At the DFT-r2SCAN level, AlB2-type ZrB2 shows a density of 6.07 g/cm³, a cohesive energy of 7.09 eV/atom and a states at Fermi level of 0.09 per eV per atom. Experiment gives ZrB2 (P6/mmm) a density of 6.1 g/cm³ (hexagonal, hP3) and a cohesive energy of 484.15 kcal/mol (derived from formation enthalpy at 298 K).
At the DFT-r2SCAN level, Ti3SnC2 [R3m] shows a formation energy of -0.87 eV/atom.
At the DFT-r2SCAN level, Sc2WO6 [Pbcn] shows a formation energy of -3.21 eV/atom.
According to DFT-r2SCAN, BaPbCl4 [I41/amd] has a density of 4.38 g/cm³, an energy above competing phases of 16 meV/atom and a cohesive energy of 3.83 eV/atom.